Simulation summary

## InTi8Sn7F48 (Cmmm)
r²SCAN results
calculated density: 3.09 g/cm³
signed distance to the hull of all other phases (positive above): 46 meV per atom
cohesive energy (E_coh): 4.80 eV atom⁻¹

## NaBiSe2 (R-3m)
r2SCAN+rVV10 results
calculated density: 6.16 g/cm³
signed distance to the hull of all other phases (positive above): -77 meV per atom
cohesive energy (E_coh): 3.12 eV atom⁻¹
expt.: NaBiSe2 (NaCl type, disordered cations, Fm-3m): density = 6.4 g/cm³ (powder, pycnometer)

## Ba16LaCu7TaTe7O48 (Cmmm)
r2SCAN+U results
calculated density: 6.87 g/cm³
signed distance to the hull of all other phases (positive above): 18 meV per atom

## Sm2RhCu (P21/m)
r²SCAN results
calculated density: 8.71 g/cm³
signed distance to the hull of all other phases (positive above): -15 meV per atom
total DOS at the Fermi energy: 0.68 per eV per atom

## Ba3Cu2O5 (Immm)
r²SCAN results
calculated density: 6.33 g/cm³
signed distance to the hull of all other phases (positive above): 26 meV per atom
cohesive energy (E_coh): 4.84 eV atom⁻¹

## Li3Ti3Mo4Si4N16 (P3m1)
r²SCAN results
calculated density: 4.88 g/cm³
signed distance to the hull of all other phases (positive above): 93 meV per atom
cohesive energy (E_coh): 5.65 eV atom⁻¹
total DOS at the Fermi energy: 0.15 per eV per atom

## Th2CSe (R-3m)
r2SCAN+rVV10 results
calculated density: 10.18 g/cm³
signed distance to the hull of all other phases (positive above): -120 meV per atom
cohesive energy (E_coh): 7.06 eV atom⁻¹
total DOS at the Fermi energy: 0.19 per eV per atom

## Hf4ZrC4N (C2/m)
r²SCAN results
calculated density: 11.57 g/cm³
signed distance to the hull of all other phases (positive above): 8 meV per atom
cohesive energy (E_coh): 7.92 eV atom⁻¹
total DOS at the Fermi energy: 0.15 per eV per atom

## Hf9Si8N16 (P31m), without spin polarization
r²SCAN results
calculated density: 8.28 g/cm³
cohesive energy (E_coh): 6.59 eV atom⁻¹
total DOS at the Fermi energy: 0.095 per eV per atom

## phenakite (Be2SiO4)
r²SCAN results
calculated density: 2.96 g/cm³
signed distance to the hull of all other phases (positive above): -17 meV per atom
cohesive energy (E_coh): 6.36 eV atom⁻¹
expt.: density = 3 g/cm³ (phenakite, natural, approximate)

## Lu2Co(SeO4)2(TeO3)2 (P-1)
r2SCAN+U results
calculated density: 5.60 g/cm³
signed distance to the hull of all other phases (positive above): 31 meV per atom

## Li5Nb4SbF30 (P3)
r2SCAN+rVV10 results
calculated density: 3.81 g/cm³
signed distance to the hull of all other phases (positive above): 43 meV per atom
cohesive energy (E_coh): 4.82 eV atom⁻¹